compound	case	method	remark	computed band gap change of the undoped host at the same electron concentration in a jellium background [eV]
Si₃Ge:As (P-4m2, [As] = 3.8×10²⁰ cm⁻³, 1.04% of Si sites)	chemically ordered alloy, supercell of neutral dopants, mm2 dopant site with 2 Si and 2 Ge nearest neighbors, lattice constants from undoped r2SCAN, SOC not included	LAK on r2SCAN geometries	the same calculation in HSE06 missed its lab check; another form is close in energy, and other methods may prefer it	0.003